DFT results

r2SCAN ΔSCF run on low-density amorphous InGaZnO₄ (5.53 g/cm³), Zn atom (neighbours O at 1.87 and 1.98 Å; H at 1.59 Å; nearest metal Zn at 2.64 Å; 1.59 Å from the defect) at an O vacancy holding one H (charge -1; as H on metal; the missing O was bonded to 1 Ga and 2 Zn; nearest metals Zn at 1.2 Å, Zn at 1.8 Å, Ga at 1.9 Å, Zn at 3.3 Å and Ga at 3.8 Å) (remark: not checked against measurements; a learned potential made the glass; it may ionize in a larger cell; metals trap two of the electrons, and in HSE06 such forms are almost never as stable as charge +1; without the cell's charged background, about 0.2 eV higher per unit of positive charge) finished: core-level Zn 2p binding-energy shift (relative to its element's mean in the defect-free film) = 0.22 eV
r2SCAN ΔSCF run on amorphous In-Ga-Zn oxide (In:Ga:Zn = 2:1:3), Zn atom (with a share of the trapped electrons; neighbours O at 1.96, 1.96 and 1.97 Å; H at 1.61 Å; nearest metal Zn at 2.83 Å; 1.61 Å from the defect) at an O vacancy holding one H (charge -1; as H on metal; the missing O was bonded to 2 In and 2 Zn; nearest metals Zn at 1.5 Å, In at 1.7 Å, Zn at 2.1 Å, In at 2.5 Å and In at 3.5 Å) (remark: not checked against measurements; a learned potential made the glass; it may ionize in a larger cell; metals trap two of the electrons, and in HSE06 such forms are almost never as stable as charge +1; without the cell's charged background, about 0.2 eV higher per unit of positive charge) finished: core-level Zn 2p binding-energy shift (relative to its element's mean in the defect-free film) = -0.34 eV
HSE06 ΔSCF on r2SCAN geometries run on Ga-Zn-O in the amorphous phase (Ga:Zn at. ratio 1:5), Zn atom (with a share of the trapped electrons; neighbours O at 1.99, 2.15 and 2.16 Å; nearest metal Zn at 2.76 Å; 1.79 Å from the defect) at an O vacancy (charge 0; the missing O was bonded to 4 Zn; nearest metals Zn at 1.5 Å, Zn at 1.8 Å, Zn at 1.9 Å, Zn at 2.5 Å and Zn at 3.3 Å) (remark: not checked against measurements; a learned potential made the glass) finished: core-level Zn 2p binding-energy shift (relative to its element's mean in the defect-free film) = 0.47 eV
LAK ΔSCF on r2SCAN geometries run on amorphous Ga-Zn oxide (Ga:Zn = 1:2), Zn atom (neighbours O at 1.92, 2.01 and 2.02 Å; H at 1.60 Å; nearest metal Zn at 2.80 Å; 1.6 Å from the defect) at interstitial H (charge -1; as H on metal; nearest metals Zn at 1.6 Å, Zn at 1.7 Å, Ga at 2.7 Å, Zn at 3.0 Å and Ga at 3.5 Å) (remark: not checked against measurements; a learned potential made the glass; usually not the lowest form at this charge; includes a lasting rearrangement of the glass; without the cell's charged background, about 0.2 eV higher per unit of positive charge) finished: core-level Zn 2p binding-energy shift (relative to its element's mean in the defect-free film) = 0.19 eV
LAK ΔSCF on r2SCAN geometries run on amorphous In-Ga-Zn oxide (In:Ga:Zn = 2:1:2), Zn atom (neighbours O at 1.92, 1.95 and 2.08 Å; H at 1.62 Å; nearest metal In at 2.83 Å; 1.62 Å from the defect) at an O vacancy holding one H (charge -1; as H on metal; the missing O was bonded to 3 In and 1 Zn; nearest metals In at 1.8 Å, In at 2.2 Å, Zn at 2.2 Å, In at 2.3 Å and Zn at 3.7 Å) (remark: not checked against measurements; a learned potential made the glass; it may ionize in a larger cell; metals trap two of the electrons, and in HSE06 such forms are almost never as stable as charge +1; without the cell's charged background, about 0.2 eV higher per unit of positive charge) finished: core-level Zn 2p binding-energy shift (relative to its element's mean in the defect-free film) = 0.15 eV